monoclinic Hf2Se3Te3Ti (Cm); SCAN (remark: doubtful: it includes the strain energy of another functional's geometry); E_form -1.12 eV per atom
monoclinic C6H18Cl4P2Si (P21/c), under 1 GPa pressure; RS-DDH; calculated minimum direct band gap 7.090 eV
triclinic C12H16Cl2AuN4O2 (P-1), under 4 GPa pressure; r²SCAN+D3(BJ); lattice parameter a 3.442 Å; cell parameter along the b axis 7.575 Å; lattice constant c 12.12 Å; ρ 2.750 g cm⁻³; average distance from each atom to its closest neighbor 1.238 Å; min. Cl–1NN distance 2.500 Å
rhombohedral CdPb3S3Se (R3m); DFT-PBEsol; V/N 24.7 Å3/atom